DFT results

We ran DFT-LDA on Bi3As5O12 (P1) (remark: doubtful) and found that its hole conductivity effective mass (directional harmonic mean) is 2.225 m_0.